DFT results

| Compound | Symmetry | Case | Theory | Remark | Substitution energy E_sub [eV] |
|---|---|---|---|---|---|
| stannite-type copper zinc tin sulphide | - | substitutional chromium on the zinc site (Cr_{Zn}), 1/5 substitution | DFT-HSE06 | doubtful: it includes the strain energy of another functional's geometry | 0.46 |
| Cd5ZnS5Se | R3, no. 146 | substitutional tellurium on the sulfur site (Te_{S}) (site 3 of 3), 1/10 substitution | rSCAN | doubtful: it includes the strain energy of another functional's geometry | 0.85 |
| ordered Mg3In0.75Ga0.25 | P4/mmm, no. 123 | substitutional gold on the magnesium site (Au_{Mg}) (site 4 of 5), 1/48 substitution | MACE-MPA-0 (machine-learned potential) | - | -0.79 |
| BeHg3S4 | P1 | Sb substituting for Hg (site 3 of 3), 1 in 12 | r2SCAN+SOC | doubtful: it includes the strain energy of another functional's geometry | 1.51 |
| MgRh2 | Fd-3m, no. 227 | substitutional calcium on the magnesium site (Ca_{Mg}), 1/8 substitution | MS0 | doubtful: it includes the strain energy of another functional's geometry | -0.29 |
| trirutile nickel tantalate | - | substitutional molybdenum on the nickel site (Mo_{Ni}), 1/4 substitution | DFT-r2SCAN | - | 0.26 |
| Li2MgGeTe4 | I-4 | Sb substituting for Te, 1 in 16 | PET-OMat-S (machine-learned potential) | - | 1.68 |
| Nb2RhCo2 | P4/mbm | Ni substituting for Rh, 1 in 6 | rev-vdW-DF2 | doubtful: it includes the strain energy of another functional's geometry | 0.72 |
| Ba2Sc2O5 | Pbam, no. 55 | substitutional selenium on the oxygen site (Se_{O}) (site 2 of 3), 1/20 substitution | optB86b-vdW | doubtful: it includes the strain energy of another functional's geometry | 4.47 |
| MgY2Zn3 | P-3m1 | Ti substituting for Y (site 3 of 3), 1 in 12 | DFT-PBEsol | - | 0.80 |
| TiW | R3, no. 146 | substitutional tantalum on the tungsten site (Ta_{W}) (12-fold site), 1/16 substitution | r2SCAN+SOC | doubtful: it includes the strain energy of another functional's geometry | 0.05 |
| Ba2LaRuO6 | P-1, no. 2 | substitutional zirconium on the lanthanum site (Zr_{La}), 1/4 substitution | DFT-r2SCAN | not the ground state | -1.16 |